First-principles data

| compound | system | theory | remark | +2/+1 trap level above the valence band edge of amorphous Al2O3 [eV] | +1/0 trap level above the valence band edge of amorphous Al2O3 [eV] |
|---|---|---|---|---|---|
| oxygen vacancy near the a-Al2O3/a-SiO2 interface | 2-coordinated site (all Si) in amorphous SiO2, 5.9 Å away from interface 2 | HISS | one site in one model; a metastable level in HSE06; not converged with the cell's size; the same calculation in HSE06 missed its lab check | 3.61 | 1.36 |